With PBEsol ΔSCF on r²SCAN geometries, we obtain for the tantalum-strontium pair (Ta_Hf–Sr_Hf) in monoclinic hafnium(IV) oxide [P2_1/c] (charge -1, atom: Ta with 7 O at 1.90 to 2.25 Å, part of the defect) (remark: such values missed their lab check, which had only other elements; the frozen core may make Ta's shifts 10 to 20% too large) a Ta 4f core-level binding energy shift relative to substitutional Ta on the Hf site in charge state +1 of -0.62 eV. With PBEsol ΔSCF on r²SCAN geometries, we obtain for a Ta atom (bonded to 6 O at 1.87 to 2.18 Å; bonded to the added O; 3.2 Å into the amorphous Ta2O5 from the electrode's outer plane) at interstitial O (1.8 Å into the amorphous Ta2O5 from the electrode's outer plane) in a stack of metal-insulator-metal stack (amorphous Ta2O5, TiN(001) electrodes, O excess of 5.2 atoms/nm²) (remark: atoms' shifts narrowly missed their lab check; one small model of the interface; includes a wider rearrangement of the stack; a final state screened by an electron from the metal, up to 1 eV under the poorly screened one; the shift's zero is unsure by a few tenths of an eV) a Ta 4f binding energy minus its average over sites 3 to 5.5 Å from the metal in amorphous Ta2O5 without the defect of -0.18 eV, a Ta 4f binding energy shift due to initial-state effects, taking as reference the mean line 3 to 5.5 Å from the metal in the defect-free amorphous Ta2O5 layer of 0.09 eV and a final-state contribution to the Ta 4f core-level shift relative to the average line 3 to 5.5 Å from the metal in defect-free amorphous Ta2O5 of -0.27 eV.